Simulation summary

According to PBEsol, a (1 0 0)-oriented orthorhombic Al$_{2}$PAs surface (space group Pca2$_{1}$) (6.8 Å film) has a surface energy of 0.52 J/m2.